Computed values

When FeCa3N3 (010) (Cmcm, orthorhombic) (9.9 Å slab) is calculated with HSE06, the largest on-site spin moment is 2.542 μ_B. When Ni4Sc5Mg (110) (P4/mmm, tetragonal) (8.9 Å slab) is calculated with r²SCAN+rVV10, the work function Φ is 3.53 eV. We ran PBEsol on neutral In on the Sb site (site 1 of 2) in ordered InP0.5Sb0.5 (P1, triclinic) (32-atom supercell, referenced to the pure elements) and found that its defect formation enthalpy ΔHf is 1.38 eV. When As at the S position (site 2 of 2) in InSc3S6 (R3, rhombohedral) (site fraction 1/24) is calculated with HSE06, the ΔE_sub is 2.63 eV. When Hg2Yb (10-11) (P6/mmm, hexagonal) (10.6 Å slab) is calculated with r2SCAN, the work function Φ is 3.50 eV. We ran rev-vdW-DF2 on a neutral Ge vacancy defect (site 1 of 2) in Ge2Si3C3 (Pm, monoclinic) (32-atom supercell, referenced to the pure elements) (remark: doubtful: it includes the strain energy of another functional's geometry) and found that its defect formation enthalpy ΔHf is -0.53 eV. We ran HSE06 on Au substituting for Ru in Ta2Ru (P-3m1) (1 in 12) and found that its density of electronic states g(E) within roughly 0.4 eV on either side of the Fermi level is 0.359 states/eV per atom. When neutral K on the Cs site (next to 3 Bi and 6 Cs) in ordered Cs2.5K0.5Bi (P-6m2, hexagonal) (supercell of 32 atoms) is calculated with r2SCAN, the mean outward relaxation of the nearest neighbours around the defect is -0.055 Å and the maximum atomic displacement in the host lattice is 0.127 Å.